DFT-PBE run on Ga₂SeTe₂, nanosheet, with the lattice vectors of Sc₂SeTe₂ finished: work function = 5.0 eV
DFT-HSE06 run on GaSbSe₃, nanosheet (remark: doubtful: this k-mesh is coarse for a metal) finished: work function = 5.5 eV
PBE+U run on silver difluoride, nanosheet finished: work function = 6.9 eV
DFT (LDA) run on tantalum(IV) sulfide, nanosheet finished: work function = 5.3 eV
revPBE run on copper(II) oxide, nanosheet finished: work function = 4.6 eV
BLYP run on hafnium silicon telluride, nanosheet, +1% equibiaxial in-plane strain finished: work function = 4.5 eV
vdW-DF-cx run on Sn3Se5Te, sheet, on the lattice of Mo3Se5Te (remark: doubtful) finished: work function = 5.5 eV
DFT-r2SCAN run on zirconium vanadium tungsten selenide Zr₂VWSe₈, nanosheet, +3.6% equibiaxial in-plane strain (remark: not the ground state; doubtful) finished: work function = 5.5 eV
DFT (LDA) run on Ti₂Hf₂S₄TeSe₃, nanosheet (remark: doubtful) finished: work function = 5.6 eV
optB86b-vdW run on TaMoS4, sheet, -0.8% biaxial strain in its plane finished: work function = 6.1 eV
DFT-PBEsol run on tungsten telluride, nanosheet, -1.5% equibiaxial in-plane strain finished: work function = 4.3 eV
DFT (LDA) run on NiSBr, sheet, +1.5% uniaxial strain along a shortest lattice vector finished: work function = 5.5 eV
DFT-PBEsol run on tantalum tin selenide TaSnSe₄, nanosheet, +2.4% equibiaxial in-plane strain finished: work function = 5.4 eV
DFT-r2SCAN run on tantalum tin sulfide Ta₃SnS₈, nanosheet, with the lattice vectors of Ti₃SnS₈ finished: work function = 5.1 eV
optB88-vdW run on ferrous bromide, nanosheet finished: work function = 5.6 eV
rev-vdW-DF2 run on lead tin selenide PbSnSe₃, nanosheet (remark: doubtful) finished: work function = 6.0 eV